Computed values

- tetragonal Sr₅Ge₃ (space group I4/mcm): r2SCAN net spin moment 0.00 μ_B/atom
- TeSO6 (space group C2/m): r2SCAN net spin moment 0.00 μ_B/atom
- orthorhombic HfZr₁₁Si₆ (space group Fmm2): r2SCAN net spin moment 0.00 μ_B/atom
- orthorhombic Sr₄Bi₆O₁₃ (space group Amm2): r2SCAN+rVV10 net spin moment 0.00 μ_B/atom